Calculated properties

Within HSE12, the (11-20) surface plane of CGaMo2 (space group R3m) (film thickness 9.0 Å) is found to have a work function of 3.88 eV.
The (110) surface plane of CdZr (space group P4/nmm) (film thickness 6.5 Å) was studied in DFT-LDA (remark: doubtful: it includes the strain energy of another functional's geometry), where its surface energy equals 1.61 J/m2.
C7TiZr6 (space group C2/m) was studied in GGA-PBEsol, where its density of states within about 0.4 eV of the Fermi level equals 0.167 states/eV per atom.
The (001) surface of Zr3CoGe2 (space group Pnma) (10.4 Å film) was studied in GGA-PBEsol, where its work function equals 4.09 eV.
Within GGA-PBEsol, a neutral Nb vacancy (site 1 of 3) in Ti4Nb3 (space group P21/m) (28-atom cell, Nb-rich) is found to have a formation energy of 2.14 eV.
Si substituting for O (site 1 of 2) in CaNi4O8 (space group R-3m) (1 in 16) was studied in r2SCAN+rVV10 (remark: doubtful: a label or description may not fit the structure that was computed), where its substitution energy equals -4.41 eV.
Within SG4, the (11-20) surface of K2AlF6 (space group P-3m1) (11.2 Å film) is found to have a work function of 8.03 eV.
AlGaMn2Nb2Ru2 (space group P-4m2) was studied in r2SCAN meta-GGA, where its density of states within about 0.4 eV of the Fermi level equals 0.638 states/eV per atom, its spin polarisation near the Fermi level equals -90.22 % and its largest spin moment on one atom equals 1.262 μB.
Within HSE06 hybrid DFT, Zn substituting for Ge in V6IrGe (space group Pm-3) (1 in 4) is found to have a substitution energy of 1.47 eV.
Within TPSS, Mo2Si (space group P-31m) is found to have a density of states within about 0.4 eV of the Fermi level of 0.482 states/eV per atom.
Within DFT-LDA, HgNa2Se4Sn (space group I-4) (remark: doubtful: it includes the strain energy of another functional's geometry) is found to have a formation energy of -0.58 eV/atom.
Tin incorporated on the phosphorus sublattice in Al2NP (space group R3m) (substitution level 1/7) was studied in DFT-LDA (remark: doubtful), where its net spin moment of the cell equals 0.188 μB and its largest spin moment on one atom equals 0.011 μB.
GaGe2Y2 (space group C2/m) was studied in MACE-MPA-0 (machine-learned potential), where its bulk modulus equals 68 GPa.
Li2O6TeTi (space group R3) was studied in MACE-MPA-0 (machine-learned potential), where its shear modulus (Hill average) equals 27.36 GPa, its Young's modulus (Hill average) equals 72.97 GPa, its elastic constant C11 equals 204.4 GPa, its elastic constant C12 equals 82.34 GPa, its elastic constant C13 equals 13.93 GPa and its elastic constant C33 equals 99.19 GPa.
The (001) surface plane of AgCaSr (space group C2/m) (film thickness 21.7 Å) was studied in GGA-PBEsol, where its density of states within about 0.2 eV of the Fermi level equals 0.781 states/eV per atom.
Within rMS-RPBEl, Au2CoLa5 (space group Pbam) (remark: doubtful: it includes the strain energy of another functional's geometry) is found to have a formation energy of -0.49 eV/atom.